DFT results

1. Al2 Ga3 In1 P6 in P1, #1: PET-OMAD-S (machine-learned potential) shear modulus (Hill average) 39.74 GPa, Young's modulus (Hill average) 101.8 GPa, highest zone-centre vibration of the computed cell 427.9 cm⁻¹, energy of mixing from Ga2AlP3 and In2AlP3 in the Imm2 structure 6.374 meV/atom
2. Cd3 S1 Se1 Te1 in Imm2, #44: PET-OMAD-S (machine-learned potential) shear modulus (Hill average) 14.95 GPa, Young's modulus (Hill average) 40.75 GPa, Poisson's ratio (Hill average) 0.363, longitudinal speed of sound in a polycrystal 3.544 km/s, transverse speed of sound in a polycrystal 1.645 km/s, elastic Debye temperature 179.8 K
3. Mo3 O8 W1 in P-6m2, #187: PET-OMAD-S+D3(BJ) (machine-learned potential) shear modulus (Hill average) 57.31 GPa, Young's modulus (Hill average) 144.4 GPa, highest zone-centre vibration of the computed cell 720.2 cm⁻¹
4. AsP3Nb4O16 in P1: SevenNet-0 (machine-learned potential) shear modulus (Hill average) 29.76 GPa, Young's modulus (Hill average) 74.43 GPa, highest zone-centre vibration of the computed cell 958.8 cm⁻¹, energy of mixing from AsNbO4 and PNbO4 in the Pna21 structure 1.603 meV/atom, Poisson's ratio (Hill average) 0.251, longitudinal speed of sound in a polycrystal 4.752 km/s
5. Bi1 S1 Sb1 Te2 in R3m, #160: MACE-MPA-0+D3(BJ) (machine-learned potential) shear modulus (Hill average) 18.36 GPa, Young's modulus (Hill average) 46.56 GPa, elastic constant C11 70.13 GPa, elastic constant C12 20.41 GPa, elastic constant C13 24.28 GPa, elastic constant C33 36.51 GPa
6. Cu4 Pt1 in Immm, #71: MACE-MPA-0 (machine-learned potential) shear modulus (Hill average) 55.25 GPa, Young's modulus (Hill average) 148.3 GPa, Poisson's ratio (Hill average) 0.342, longitudinal speed of sound in a polycrystal 4.442 km/s, transverse speed of sound in a polycrystal 2.179 km/s, elastic Debye temperature 311.3 K
7. magnesium hafnate (MgHfO₃) in R-3, #148: DFT (PBE) shear modulus (Hill average) 75.30 GPa, Young's modulus (Hill average) 193.5 GPa, elastic constant C11 289.9 GPa, elastic constant C12 129.2 GPa, elastic constant C13 76.00 GPa, elastic constant C33 228.9 GPa
8. Ge1 Sb2 Se1 Te3 in R3m, #160: DFT-LDA shear modulus (Hill average) 29.46 GPa, Young's modulus (Hill average) 72.88 GPa, elastic constant C11 92.85 GPa, elastic constant C12 25.25 GPa, elastic constant C13 30.87 GPa
9. Ba1 Fe2 La1 O6 in Fm-3m, #225: r2SCAN meta-GGA (remark: doubtful) shear modulus (Hill average) 95.70 GPa, Young's modulus (Hill average) 238.8 GPa, Poisson's ratio (Hill average) 0.248, longitudinal speed of sound in a polycrystal 6.532 km/s, transverse speed of sound in a polycrystal 3.783 km/s, elastic Debye temperature 545.8 K
10. rock-salt zinc oxide in Fm-3m, #225: rigid-ion Morse (force field) shear modulus (Hill average) 114.2 GPa, Young's modulus (Hill average) 285.7 GPa, elastic constant C11 326.5 GPa, elastic constant C12 123.6 GPa, elastic constant C44 123.6 GPa, Poisson's ratio (Hill average) 0.251 [experiment: ZnO (hexagonal, P63mc): Young's modulus = 122 GPa (293 K, polycrystal average from single-crystal data); ZnO (zincite, P63mc): shear modulus = 44.2 GPa (polycrystal, 298 K, 99% dense, ultrasonic interferometry), Poisson's ratio = 0.357]
11. Co1 Cu5 Pt1 in Cm, #8: PET-OMat-S (machine-learned potential) shear modulus (Hill average) 54.18 GPa, Young's modulus (Hill average) 146.1 GPa, Poisson's ratio (Hill average) 0.348, longitudinal speed of sound in a polycrystal 4.600 km/s, transverse speed of sound in a polycrystal 2.221 km/s, elastic Debye temperature 321.6 K
12. Ta2NbTe6 in Cm: PET-OMAD-S (machine-learned potential) shear modulus (Hill average) 26.81 GPa, Young's modulus (Hill average) 66.67 GPa, Poisson's ratio (Hill average) 0.243, longitudinal speed of sound in a polycrystal 2.989 km/s, transverse speed of sound in a polycrystal 1.741 km/s, elastic Debye temperature 195.4 K